First-principles data

According to r²SCAN+rVV10, the reaction O-H* + MoO2Cl2 → O-MoO2Cl* + HCl (first ligand exchange) on monoclinic HfO$_2$($\bar{1}$11) hydroxylated to 2.3 terminal OH/nm² and 2.3 bridging OH/nm², with 2.3 H$_2$O/nm² (1.31 nm² cell) (remark: other bonds change too; the saddle covers only part of the step) has an out-of-plane dipole moment change per cell from the starting surface to the transition state (outward positive) of -0.71 e Å. At the r²SCAN+rVV10 level, the etch step (*Ge)(*GeH)2GeBr + HF(g) → (*Ge)(*GeH)GeBrF + *GeH2 (HF breaking the Ge-Ge chain bond) on H-covered Ge(110) with one adatom bound to each topmost Ge (1.36 nm² cell) shows a change in surface-normal dipole per cell at the TS vs. the pre-reaction surface (outward positive) of -0.19 e Å, a Hirshfeld charge of the reacting F in the TS of -0.24 e, a Hirshfeld charge of the reacting H in the TS of 0.00 e and a shift in the cell's outward dipole moment in the adsorbed-product state, referenced to the surface before the step of -0.13 e Å.